Simulation summary

The Mn–vacancy complex (Mn_Ga–V_N) in GaN (charge +1, spin 2, about Cs symmetry, nucleus: Mn with 3 N at 1.92 to 1.93 Å, part of the defect and with the most spin) was studied in PBEsol on HSE06 geometries (remark: transition-metal guests' couplings missed their lab check; the orbital term is left out, and may be large), where its isotropic ⁵⁵Mn HFC a_iso equals -18.0 MHz and its ⁵⁵Mn anisotropic hyperfine coupling b (A∥ = a + 2b) equals 17.8 MHz.